DFT results

Q: What does DFT (r2SCAN) give for Cu₂Zr₄C (#227)?
A: The plasma frequency is 2.32 eV, the rms Fermi velocity is 2.34 ×10⁵ m/s and the resistivity times mean free path is 22.3 ×10⁻¹⁶ Ω m².

Task: estimate the DFT (r2SCAN) result for Zr2TiNbN (P4/mmm).
Answer: plasma frequency 4.36 eV, rms Fermi velocity 4.54 ×10⁵ m/s, resistivity times mean free path 12.2 ×10⁻¹⁶ Ω m², lowest plasma frequency 4.26 eV, highest plasma frequency 4.41 eV and resistivity times mean free path along best axis 11.8 ×10⁻¹⁶ Ω m²

Task: estimate the DFT (r2SCAN) result for Pd5AgGe (P4/mmm).
Answer: plasma frequency 5.17 eV, rms Fermi velocity 6.88 ×10⁵ m/s, resistivity times mean free path 13.4 ×10⁻¹⁶ Ω m², lowest plasma frequency 4.73 eV, highest plasma frequency 5.38 eV and resistivity times mean free path along best axis 12.5 ×10⁻¹⁶ Ω m²

Q: What does DFT (r2SCAN) give for TaNb6Pd (Pm-3)?
A: The plasma frequency is 3.37 eV, the rms Fermi velocity is 2.24 ×10⁵ m/s and the resistivity times mean free path is 11.1 ×10⁻¹⁶ Ω m².

Q: What does DFT (r2SCAN) give for Sn₄In (#65)?
A: The plasma frequency is 8.60 eV, the rms Fermi velocity is 12.7 ×10⁵ m/s, the resistivity times mean free path is 8.94 ×10⁻¹⁶ Ω m², the lowest plasma frequency is 7.90 eV, the highest plasma frequency is 9.11 eV and the resistivity times mean free path along best axis is 7.97 ×10⁻¹⁶ Ω m².

Task: estimate the DFT (r2SCAN) result for CoZr₂Ge₂ (#12).
Answer: plasma frequency 1.53 eV, rms Fermi velocity 2.15 ×10⁵ m/s, resistivity times mean free path 48.7 ×10⁻¹⁶ Ω m², lowest plasma frequency 1.39 eV, highest plasma frequency 1.73 eV and resistivity times mean free path along best axis 41.3 ×10⁻¹⁶ Ω m²

Q: What does DFT (r2SCAN) give for CaBiO3 (Pnma)?
A: The plasma frequency is 1.74 eV, the rms Fermi velocity is 3.05 ×10⁵ m/s, the resistivity times mean free path is 53.4 ×10⁻¹⁶ Ω m², the lowest plasma frequency is 0.53 eV, the highest plasma frequency is 2.89 eV and the resistivity times mean free path along best axis is 19.7 ×10⁻¹⁶ Ω m².

Task: estimate the DFT (r2SCAN) result for Fe₂MnV (#216).
Answer: plasma frequency 4.35 eV, rms Fermi velocity 3.67 ×10⁵ m/s, resistivity times mean free path 11.1 ×10⁻¹⁶ Ω m² and spin polarisation of current -15 %